{"compound": "Ti(OiPr)4 adsorbed on Ge(100)-(2×1), with one Cl on each dimer atom", "system": "intact molecule, surface coverage 0.39 nm^-2", "method": "r²SCAN+rVV10", "closest-contact distance between adsorbate Ti and surface Cl atoms not bonded to each other [Å]": 3.74, "largest Δd(Ti-O) on adsorption [Å]": -0.016}